With PBEsol, we obtain for Zn3SiSe (#156) a volume of 19.2 Å3/atom.

With PET-OMat-S (machine-learned potential), we obtain for an atomically thin sheet of Sn2S3Se (both in-plane lattice constants changed by +2%) a strain energy per atom of 7.704 meV atom⁻¹ and an average in-plane stress σ2D (+ tensile, − compressive) of 1.460 N/m.

Calculations on NiO (R-3m) (-2% uniaxial strain along [11-20]) with PBEsol (remark: doubtful) yield a me* of 0.91 mₑ.

Calculations on Al7As3Sb4 (#8) with PET-OMAD-S (machine-learned potential) yield a lowest optical-branch frequency at the BZ center (negative for an imaginary mode) of 53.06 cm^-1.

Calculations on AlB3N3P (#44) (3 GPa) with r²SCAN yield a theoretical lowest direct bandgap of 2.426 eV.

Calculations on TiVO4 (#31) with PBE yield a volume of 11.4 Å3/atom.

With PBE, we obtain for Zr2Co2BiSb (#160) (remark: without LO-TO splitting) a highest-frequency Γ mode without LO–TO splitting of 238 cm^-1.

With PBEsol, we obtain for MgZnSe2 (Fd-3m) a me* of 0.22 mₑ.

Calculations on CsCdF2I (#47) (under biaxial strain of -1% in the (001) plane) with PBE0@PBE yield a theoretical electronic band gap of 3.92 eV.

With PBEsol, we obtain for Ag3Cu5O4 (#8) a lattice constant a of 6.282 Å, a lattice constant b of 5.975 Å, a unit-cell parameter c of 9.172 Å, a density of 6.922 g/cc, an average nearest-neighbour interatomic distance of 1.886 Å and an angle between the a and c axes of the conventional cell of 100.6 deg.

Calculations on an atomically thin sheet of Pt4Tl2Bi3Cl3 with RPBE (remark: doubtful) yield an ionization potential (IP) of 4.92 eV.

Calculations on HfZrTi2O8 (#35) with PBEsol yield a lattice constant a of 6.658 Å, a lattice constant b of 6.672 Å, a unit-cell parameter c of 6.174 Å, a density of 5.975 g/cc and an average nearest-neighbour interatomic distance of 1.970 Å.

With optB88-vdW, we obtain for WMo3Te8 (Pmm2) an orientationally averaged effective hole mass (harmonic average) of 1.304 mₑ.

Calculations on hcp molybdenum with PBE yield a density of 9.872 g/cc, an average nearest-neighbour interatomic distance of 2.759 Å, a lattice constant a of 2.759 Å, a unit-cell parameter c of 4.896 Å and a mean Mo-site bond distance (CN = 12) of 2.840 Å. As measured, Mo (bcc, Im-3m) has a density of 10.24 g/cm³ (293 K).

Calculations on W3TeO12 (#25) with PBEsol yield a density of 6.585 g/cc, an average nearest-neighbour interatomic distance of 1.848 Å, a lattice constant a of 5.337 Å, a lattice constant b of 10.67 Å, a unit-cell parameter c of 3.858 Å and a mean Te-site bond distance (CN = 5) of 1.900 Å.

With PBE, we obtain for NbHf3O8 (#10) (+2% axial strain in the [010] direction) (remark: doubtful) a density of electronic states g(E) within roughly 0.4 eV on either side of the Fermi level of 0.290 states/eV per atom.